At the RPBE//r2SCAN+rVV10 level, the reaction O-H* + ZrBr4 → O-ZrBr3* + HBr (first ligand exchange) on α-cristobalite SiO2(101) with 4.9 single silanols per nm² (1.63 nm² cell) (remark: r2SCAN+rVV10 missed its lab check on barriers) shows an activation energy from the adsorbed state of 0.55 eV, a barrier height measured from the separated reactants of 0.90 eV, a reverse barrier from an intermediate of 0.60 eV and an overall kinetic barrier (largest E_later − E_earlier over all pairs of states, counting desorption) of 0.90 eV.